Zr2NbGe2(100) in P4/mbm by r2SCAN => workfunction 3.9 eV
Pd5Te6(10-1) in C2/m by r2SCAN => workfunction 5.0 eV
Zr4BN3 in Cmcm, (111) surface by r2SCAN => workfunction 2.7 eV
B2 ScPd(211) by r2SCAN => workfunction 3.4 eV
Nb6FeRh(111) in Pm-3 by r²SCAN+rVV10 => workfunction 3.8 eV
Ru7IrO16 in Immm, (100) surface by r2SCAN => workfunction 5.7 eV
Hg2In2S(11-20) in R-3m by r²SCAN+rVV10 => workfunction 4.1 eV
Mg2RhCu3(10-17) in R-3m by r2SCAN => workfunction 3.9 eV
D03 Fe3Co(110) by r2SCAN => workfunction 4.9 eV
Hf3FeSi3 in C2/m, (100) surface by r2SCAN => workfunction 3.8 eV
La2AuSi3 in Fmmm, (110) surface by r2SCAN => workfunction 3.5 eV
InTe3(041) in Cmcm by r²SCAN+rVV10 => workfunction 5.3 eV
Fe3Ir8(001) in C2/m by r2SCAN => workfunction 4.2 eV
CePd5As in R-3, (01-18) surface by r2SCAN => workfunction 4.3 eV
Ni13Zn3(102) in I4/mmm by r2SCAN => workfunction 4.9 eV
C15 HfNi2 in Fd-3m, (210) surface, no spin by r2SCAN => workfunction 4.0 eV
Cu8Si(100) in I4/mmm by r2SCAN => workfunction 4.7 eV
B11 TiCu(001) by r2SCAN => workfunction 4.5 eV
Hf2ZrSi2(100) in P4/mbm by r2SCAN => workfunction 3.7 eV
MnFeB(011) in C2/m by r2SCAN => workfunction 4.8 eV
Sc6IrAg5(111) in Cmmm by r2SCAN => workfunction 3.3 eV
ScAgSn2(111) in P4/mmm by r2SCAN => workfunction 4.2 eV
dinickel trioxide(01-12) in R-3c by r2SCAN => workfunction 5.6 eV
Hf2Al4C5(0001) in R-3m by r2SCAN => workfunction 4.1 eV
Y12Cu5In(100) in Immm by PBEsol => workfunction 3.0 eV
YB(01-18) in R-3m by r²SCAN+D4 => workfunction 2.8 eV
Pd3S2(10-11) in R32 by r2SCAN => workfunction 4.9 eV
Lu3Pd4 in R-3, (11-20) surface by r²SCAN+rVV10 => workfunction 4.0 eV
AuTi5N4 in P63/mmc, (0001) surface by r2SCAN => workfunction 4.0 eV
Ti2Ni3Si(11-20) in P6_3/mmc by r2SCAN => workfunction 4.5 eV
molybdenum borocarbide(101) in Cmcm by r2SCAN => workfunction 4.5 eV
Co6Sn2B(100) in Fm-3m by r2SCAN => workfunction 4.4 eV